Simulation summary

crystal	functional	remark	reaction energy E_rxn, non-interacting separate adsorbates [eV]
CCCCC* → CCC* + C2* on Ni-terminated δ-Ni2Si(100) (b < a < c)	optB88-vdW//rev-vdW-DF2	not checked against measurements	0.52
reaction CoCp(CO)2* + H* → Co(CO)2* + CpH* on Co/Si-terminated CoSi2(110)	r²SCAN+rVV10//rev-vdW-DF2	this method puts whole depositions too far uphill	-0.86